Calculations on a Mg dopant on a Nd site in alpha-NdB3O6 with HSE06 (remark: further charges may be stable; 4f levels left out) yield an acceptor ionization energy (0/1-) of 0.86 eV and an E_c − ε(0/1-) of 6.53 eV.

Calculations on a (101) slab of AgZn2GaO4 [I-42m, no. 121] (terminated by half a plane of Ag over O) with r2SCAN yield a specific surface energy of 0.9 J m⁻².

Calculations on the (01-15) surface of Zr2Al4C5 [R-3m] (ending in Al over 2 C) with r2SCAN yield a change in distance of the outermost Al atoms from the slab midplane on relaxation of -0.24 Å.

Calculations on InGa7O12 [P-1, no. 2] with r2SCAN with HSE06 band edges yield a p-type limit of E_F − E_V of 0.90 eV.

Calculations on double perovskite Ba2NiOsO6 with r2SCAN yield a modulus of the Ni atomic spin moment with SO coupling of 1.71 μ_B, a modulus of the Os atomic spin moment with SO coupling of 0.86 μ_B and a total spin magnetization with SOC of 3.91 μB per formula unit.

Calculations on a (201) slab of WO(P2O7) [C2/m, no. 12] (terminated by O over 2 O, P (out of OP), half a plane of W, O (out of OP), 2 O and O) with r2SCAN+rVV10 yield a change in distance of the outermost O atoms from the slab midplane on relaxation of -0.01 Å.

With r2SCAN, we obtain for a (001) slab of EuAuIn4 [Cmcm, no. 63] (terminated by half a plane of In over In and EuAuIn) a change in distance of the outermost In atoms from the slab midplane on relaxation of -0.43 Å.

With RPA+ on HSE06's orbitals, we obtain for Cu migration by the interstitial mechanism in HfO2 (monoclinic, charge +2, unpaired electrons: 1) (remark: this method missed its lab check) a ΔE_m for three-dimensional migration of 3.32 eV.

With r2SCAN with HSE06 band edges, we obtain for a Cl dopant on a S site in IrSiS [P21/c, no. 14] (remark: further charges may be stable) an ε(1+/0) − E_v of 1.78 eV and a donor ionization energy (1+/0) of 0.04 eV.

With DD-RSH-CAM, we obtain for a W interstitial in wurtzite AlN [P63mc, no. 186] (remark: further charges may be stable) a ZPL energy for hole capture by the +1 charge state of 3.59 eV, a relaxation energy for hole capture in charge state +1 of 0.65 eV, an average phonon energy for hole capture in charge state +1 of 89 meV, a classical hole capture barrier from the configuration coordinate diagram (initial charge +1) of 3.32 eV, an emission peak energy for radiative hole capture in charge state +1 of 2.94 eV and a full width at half maximum of the emission band at 300 K for hole capture at charge +1 of 0.58 eV.

Calculations on a (010) slab of Rh5Ge3 [Pbam, no. 55] (terminated by RhGe over Rh) with r2SCAN yield a WF of 4.7 eV.

With HSE06, we obtain for the (01-12) surface of CaSnO3 [R-3] (ending in O over O and Ca, from the bulk band edges) an electron affinity of 2.1 eV.

Calculations on Al on Sn's site in Cu2HgSnSe3S [Cm] with HSE06 yield an acceptor ionization energy (0/1-) of 0.07 eV and an E_c − ε(0/1-) of 0.34 eV.

With r2SCAN with HSE06 band edges, we obtain for a N dopant on an O site in CaBi2O4 [C2/m, no. 12] (4i site at (0.18, 0, 0.32), under the growth conditions most favorable for the defect) an energy of formation for net charge +3 with the electron chemical potential at the VBM of 0.24 eV, an energy of formation for net charge +2 with the electron chemical potential at the VBM of 1.43 eV, an energy of formation for net charge 0 with the electron chemical potential at the VBM of 3.59 eV and an energy of formation for net charge -1 with the electron chemical potential at the VBM of 4.89 eV.

With r2SCAN with HSE06 band edges, we obtain for a Mg dopant on a Sc site in Sc2S3 [Fddd, no. 70] (Wyckoff position 16g (0.12, 0.12, 0.38)) an acceptor ionization energy (0/1-) of 0.02 eV and an E_c − ε(0/1-) of 1.97 eV.

With r2SCAN+rVV10 with HSE06 band edges, we obtain for an O dopant on a Sb site in SrLaSbTe [R3m, no. 160] (optimal growth conditions for forming the defect) a formation energy (E_F = E_g/2) of 0.77 eV.

With r2SCAN, we obtain for a cation–anion Schottky pair in rock-salt RbF an E_form for widely separated, fully ionized defects of 2.19 eV.

Calculations on monoclinic Cu2SiS3 [Cc, no. 9] with r2SCAN with HSE06 band edges yield a p-type limit of E_F − E_V of -0.38 eV and a depth of the n-type pinning level below E_C of 1.24 eV.

Calculations on a Ba dopant on a Rb site in RbLaW2O8 [C2/m, no. 12] with r2SCAN with HSE06 band edges (remark: further charges may be stable) yield an ε(1+/0) − E_v of 4.16 eV and a donor ionization energy (1+/0) of 1.04 eV.

With r2SCAN, we obtain for a dilute In impurity in LiTbGe [P-62m, no. 189] (remark: it replaces Ge; with a chemical potential of -2.46 eV for the replaced atom) an enthalpy of solution from the pure element of -1.31 eV.

Calculations on Li vacancy in Li3BO3 [P21/c] (site 4e at 0.22 0.02 0.89) with r2SCAN with HSE06 band edges (remark: further charges may be stable) yield a FWHM at 300 K of the luminescence from electron capture by a centre of charge 0 of 0.88 eV.

With r2SCAN with HSE06 band edges, we obtain for a Sr self-interstitial in SrCuAs [P63/mmc, no. 194] (optimal growth conditions for forming the defect) (remark: further charges may be stable) an energy of formation for net charge +2 with the electron chemical potential at the VBM of 5.12 eV, an energy of formation for net charge +1 with the electron chemical potential at the VBM of 5.38 eV and an energy of formation for net charge 0 with the electron chemical potential at the VBM of 5.87 eV.

With r2SCAN, we obtain for a (100) slab of HfS2 [Fd-3m, no. 227] (terminated by HfS2 over HfS2, from the bulk band edges) an electron affinity of 5.3 eV.

Calculations on the (021) surface of Sr4Ca3Sn3N2 [Cmmm] (ending in half a plane of Sn over Sr) with r2SCAN yield a mean in-plane tensile surface stress of 0.9 N/m.